* rhombohedral NaAuBr2 [R-3m, No. 166]: WC (remark: doubtful) hole mass (harmonic mean over directions) 0.959 m_e
* HfSSe, 2D form, +3.2% uniaxial strain along the shortest lattice vector: HSE06@PBE calculated smallest direct gap 2.335 eV
* tetragonal NiCoAl2 [P4/mmm, No. 123]: PBEsol (remark: without LO-TO splitting) highest zone-center phonon 385 cm-1
* hexagonal Ti3Sn3N8 [P-6, No. 174]: PET-OMAD-S (machine-learned potential) volume 15.1 Å³/atom